DFT results

With PBE+D3(BJ), we obtain for magnesium-site bismuth in MgCdZnO₃ (space group P3m1) (biaxial ε_∥ = -1% on (0001), doping level 1/4) (remark: doubtful: it includes the strain energy of another functional's geometry) a substitution energy E_sub of 6.18 eV. With PBE+D3(BJ), we obtain for arsenic-site phosphorus in VAsO₅ (space group Pmn2₁) (1 of 4 replaced) a substitution energy E_sub of -2.81 eV.